compound & system & method & remark & shortest adsorbate-surface Ir-Ir bond length [Å] & nearest surface Ir distance from adsorbate C [Å] & longest C-C bond length in the adsorbate [Å] & longest Ir-C bond length in the adsorbate [Å] \\
\hline
Ir(MeCp)(cod) adsorbed on Ir(211) precovered with 5.5 H per nm² & 1.82 nm² cell, cod: 1,5-cyclooctadiene & rev-vdW-DF2 & an adsorbate's ring lies on the surface, and has nearly left its metal & 2.69 & 2.13 & 1.55 & 2.26 \\